Computed values

Formula; Method; Remark; Result
YF3(111) with a Cd(0001) overlayer; r²SCAN+rVV10; this method failed a lab check: a work of adhesion's change between two substrates; "work of separation 0.37 J/m2; work of adhesion (lesser of the work of separation and twice the metal surface energy) 0.37 J/m2; wetting angle 101 degrees"
bixbyite-structured In2O3(110) with an Os(0001) overlayer; r²SCAN+rVV10; this method failed a lab check: a work of adhesion's change between two substrates; "work of separation 1.91 J/m2; work of adhesion (lesser of the work of separation and twice the metal surface energy) 1.91 J/m2; wetting angle 118 degrees"
tetragonal Cs2HgO2(101)/fluorite CaF2(111); r²SCAN+rVV10; -; "work of separation 0.16 J/m2; shortest film–substrate distance 3.04 Å; interface dipole potential -0.54 eV"
rhombohedral Ni3S2(10-11)/hexagonal WC(10-10); r²SCAN+rVV10; -; "work of separation 2.51 J/m2; shortest film–substrate distance 1.79 Å; work function difference (Ni3S2 minus WC) -0.80 eV"